First-principles data

formula  space group  system  theory  remark  result
Pt3Te8  R-3, #148  V_Pt⁰, supercell size: 33 atoms, chemical potential limit: Te-rich  r2SCAN+D3(BJ)  doubtful: it includes the strain energy of another functional's geometry  defect formation enthalpy ΔHf 0.30 eV
BeCdSe2  I-42d, #122  V_Be⁰, 32-atom simulation cell  hybrid DFT (HSE06)  doubtful  total spin moment ms of the cell 0.250 μ_B; highest spin magnetic moment among all atomic sites 0.047 μ_B
In2Au2Sn  P-3m1, #164  (0001)-oriented surface, 12.8-Å-thick slab  DFT (PBEsol)  -  surface energy 0.43 J m-2
TiPdIn  P-62m, #189  (10-10)-oriented surface, 17.6-Å-thick slab  hybrid DFT (HSE06)  -  calculated band gap Eg 0.00 eV
Sc3PtGa2Al3  P-62m  -  r2SCAN+D3(BJ)-ATM  doubtful: it includes the strain energy of another functional's geometry  formation energy from the elements -0.95 eV atom⁻¹
Hf2TaC2N  P3m1, #156  -  hybrid DFT (HSE06)  -  electronic density of states near the Fermi level (within about 0.2 eV) 0.212 states/eV per atom
La2Cu6P3  P-62m, #189  -  r2SCAN+SOC  -  electronic density of states near the Fermi level (within about 0.4 eV) 0.398 states/eV per atom
Pt3Sn4  C2/m, #12  (110)-oriented surface, 8.0-Å-thick slab  HISS  -  workfunction 4.76 eV
CsInBr3  P-1, #2  -  DFT (PBEsol)  -  volume per atom 41.7 Å3/atom
ScVP2O8  C2/m  -  hybrid DFT (HSE06)  -  highest spin magnetic moment among all atomic sites 1.876 μ_B
MgScS2  R-3m  neutral S interstitial, 28-atom cell  DFT (PBEsol)  -  electronic density of states near the Fermi level (within about 0.4 eV) 0.347 states/eV per atom
La3Al3Si  Imm2, #44  (010)-oriented surface, 11.0-Å-thick slab  HSE12+SOC  -  electronic density of states near the Fermi level (within about 0.2 eV) 0.508 states/eV per atom
LaPt2Ag3  P6/mmm  neutral La vacancy, 36-atom cell, from the pure elements  TM  doubtful: it includes the strain energy of another functional's geometry  defect formation enthalpy ΔHf 5.53 eV
AsSeCl  P63mc  sheet, 2 layers  HSE06+D3(BJ)  -  calculated band gap Eg 0.98 eV
VNICl3  -  S_Cl (site 3 of 3) in a sheet, 16.7% S doping  PBEsol+U  doubtful  workfunction 6.52 eV
MnRe3Al2  Amm2, #38  -  DFT (r2SCAN)  -  average bond length from Re to its 8 closest atoms 2.599 Å
MgCu2P2O8  P1, #1  Ge_P (site 2 of 2), 1/8 substitution  BEEF-vdW  -  total spin moment ms of the cell 1 μ_B; highest spin magnetic moment among all atomic sites 0.624 μ_B
CaFeNiAs2  I-4m2, #119  (100)-oriented surface, 7.9-Å-thick slab  DFT (LDA)  not the ground state  magnetic moment 0.28 μB per atom
Cs2PtF6  P-3m1, #164  (11-20)-oriented surface, 9.3-Å-thick slab  TM  -  ionisation energy 6.01 eV
Rh3Co7  P-6m2  Ni substituting for Rh (site 1 of 2), 11.1% Ni  DFT (r2SCAN)  -  electronic density of states near the Fermi level (within about 0.4 eV) 0.769 states/eV per atom; spin polarization near the Fermi level -56.68 %; total spin moment ms of the cell 45 μ_B; highest spin magnetic moment among all atomic sites 2.066 μ_B
MgZrCo2  Fm-3m, #225  (110)-oriented surface, 6.5-Å-thick slab  DFT (LDA)  doubtful: it includes the strain energy of another functional's geometry  surface energy 2.06 J m-2
Mg2ScPd2  P-3m1, #164  Ag_Mg, 1/12 substitution  DFT (LDA)  -  electronic density of states near the Fermi level (within about 0.4 eV) 0.530 states/eV per atom
HfZr4Se7Te3  P3m1, #156  Bi_Zr (site 1 of 4), 8.33% Bi doping  r2SCAN+D3(BJ)  doubtful: the average over energy may be far from the value at the Fermi level itself, and can even change the other way  electronic density of states near the Fermi level (within about 0.4 eV) 0.179 states/eV per atom
TaRu2Rh  P4/mmm, #123  -  rev-vdW-DF2  -  electronic density of states near the Fermi level (within about 0.4 eV) 0.957 states/eV per atom